{"formula": "In(101) on K(110), coincidence cell 3", "xc": "r2SCAN+rVV10", "W_sep [J/m²]": 0.720, "shortest interatomic distance across the interface [angstrom]": 3.40, "contact potential across the interface [eV]": 1.55}
{"formula": "Fd-3m MgAl2O4(100) on P42/nmc HfO2(001)", "xc": "r2SCAN+rVV10 with HSE06 band edges", "valence band offset ΔEv (positive if lower in HfO2) [eV]": -1.01, "conduction band offset ΔEc (positive if lower in HfO2) [eV]": -0.0423}